Computed values

formula, space group, case, theory, volume [Å³ per atom]
rhombohedral Cd3Mg2Se3Te2, R3m, under biaxial strain of -3% in the (10-10) plane, DFT-r2SCAN, 29.5